DFT results

InGa2Al3P6 in C2, (100) surface, 17.6 Å film
functional: r2SCAN meta-GGA
surface energy: 0.95 J/m²